First-principles data

Crystal & Case & Functional & Remark & Intrinsic coercive field for forward switching, from the steepest slope of the energy path [MV/cm] & Intrinsic coercive field for backward switching, from the steepest slope of the energy path [MV/cm] \\
\hline
Hf0.5Zr0.5O2 (Pca2₁) doped with Ti at 12.5% of the cation sublattice & (001) film at -2% biaxial strain, one quasi-random Hf14Zr14Ti4O64 cell, uniform polarization reversal with the polar and spacer layers swapping roles & r2SCAN+rVV10 & this method missed its lab check; real films switch at far lower fields & 15.9 & 15.3 \\
w-Al0.67Sc0.33N with 4.17% of the anion sites occupied by C and 4.17% by O & stress-free, one quasi-random Al32Sc16C2N44O2 cell, uniform polarization reversal through the layered hexagonal structure & r2SCAN+rVV10 & this method missed its lab check; real films switch at far lower fields & 12.8 & 9.2 \\